DFT results

formula; space group; method; remark; energy of mixing from TaAu4 and ScAu4 in the I4/m structure [meV/atom]
ScTaAu8; P4/m, no. 83; PBEsol; doubtful; -26.10